Computed values

Q: What does optB86b-vdW give for the (100) facet of ScBiS3 [P2_1/m, No. 11] (6.1 Å thick)?
A: The ionization potential (IP) is 6.04 eV.

Task: estimate the HSE06 result for the (11-20) facet of KBrF6 [R-3m, No. 166] (7.7 Å thick).
Answer: ionization potential (IP) 9.07 eV

Q: What does vdW-DF3-opt1 give for the (110) surface of MgSnSb2 [I-42d] (9.2 Å film)?
A: The ionization potential (IP) is 4.97 eV.

Q: What does HISS give for the (11-20) surface of LiSbO3 [R-3c] (5.2 Å film)?
A: The ionization potential (IP) is 9.04 eV.

Q: What does r2SCAN give for the (11-20) surface of SrAuP [P-6m2] (8.6 Å film)?
A: The ionization potential (IP) is 3.58 eV.

Task: estimate the MVS result for the (11-20) surface of In3GaAs4 [P3m1] (10.5 Å film).
Answer: ionization potential (IP) 5.61 eV

Task: estimate the r²SCAN+D3(BJ)-ATM result for the (110) facet of ordered Cd0.5Hg0.5Te [I-42d, No. 122] (13.8 Å thick).
Answer: ionization potential (IP) 5.27 eV

Task: estimate the PBEsol result for the (11-20) facet of YLuO3 [R3c, No. 161] (8.5 Å thick).
Answer: ionization potential (IP) 5.61 eV

Q: What does LDA give for the (11-20) facet of NaLiZnTe2 [P3m1, No. 156] (8.8 Å thick)?
A: The ionization potential (IP) is 5.20 eV.

Q: What does MVS give for the (010) facet of KCaBrI2 [P2_1/m, No. 11] (9.1 Å thick)?
A: The ionization potential (IP) is 6.61 eV.

Q: What does HSE06 give for sulfur incorporated on the selenium sublattice in a sheet of HgTeSe2 (sublattice concentration 1/24)?
A: The ionization potential (IP) is 5.89 eV.

Q: What does r²SCAN+rVV10 give for the (010) facet of Mg2Nb2O7 [C2/m, No. 12] (4.4 Å thick)?
A: The ionization potential (IP) is 6.84 eV.

Task: estimate the r2SCAN result for the (100) surface of In2Ga3P4As [Imm2] (6.0 Å film).
Answer: ionization potential (IP) 5.29 eV

Task: estimate the LDA result for the (010) facet of PbCd2ZnSe4 [Cm, No. 8] (6.4 Å thick).
Answer: ionization potential (IP) 5.40 eV

Q: What does r2SCAN give for the (010) facet of Cu2CdIn2Se5 [Cm, No. 8] (4.1 Å thick)?
A: The ionization potential (IP) is 4.95 eV.

Q: What does TM give for the (110) facet of antifluorite Rb2O (4.7 Å thick)?
A: The ionization potential (IP) is 2.02 eV.